{"compound": "nitrogen-containing SiO2 on the (001) surface of silicon", "system": "O atom (bonded to 2 Si at 1.62 to 1.64 Å with an angle of 129°; 2.8 Å from the defect's centre; 4.9 Å into the amorphous SiO2 from the interface) at a Si dangling bond (backed by three O) with added OH (charge 0; 5.4 Å into the amorphous SiO2 from the interface) in a stack", "method": "HSE06 ΔSCF", "remark": "atoms' shifts narrowly missed their lab check; one small model of the interface", "change in the same atom's O 1s binding energy on introducing the defect [eV]": 0.35}
{"compound": "N substituting for the Ge atom at a dangling-bond site (three Ge back bonds) near the SiO2/Ge(001) interface", "system": "at a depth of 1.0 Å in the Ge from interface 2", "method": "HSE06", "remark": "one site in one model; this method missed its lab check", "isotropic 73Ge hyperfine splitting constant of the atom bearing the most spin density, in the -1 charge state [MHz]": -182.4}